Simulation summary

- Ba3HfTi2O9 (barium hafnium titanium oxide) (space group Pmm2, No. 25): GGA-PBE (remark: doubtful) hole eff. mass (directional harmonic avg.) 1.331 m0
- MgB2Br8 (space group P-3m1): PBEsol+D3 (remark: doubtful) hole eff. mass (directional harmonic avg.) 1.190 m0
- TiSiC2 (space group P3m1, No. 156), P3m1 atomic arrangement with 38% mixed pairs: r²SCAN hole eff. mass (directional harmonic avg.) 0.712 m0
- Ge2SiN4 (space group Cc, No. 9): GGA-PBE (remark: doubtful) hole eff. mass (directional harmonic avg.) 1.337 m0
- NaLiClBr (space group R3m), -2.25% uniaxial strain along [0001], other dimensions held: GGA-PBE (remark: doubtful) hole eff. mass (directional harmonic avg.) 1.054 m0
- InGaAlP3 (indium gallium aluminum phosphide) (space group Imm2, No. 44): LDA hole eff. mass (directional harmonic avg.) 0.231 m0
- Ga7AlP8 (gallium aluminum phosphide) (space group P3m1, No. 156): revPBE hole eff. mass (directional harmonic avg.) 0.255 m0
- GeSi3O8 (space group C2, No. 5), (001) in-plane biaxial strain of -2.4%: r²SCAN hole eff. mass (directional harmonic avg.) 2.406 m0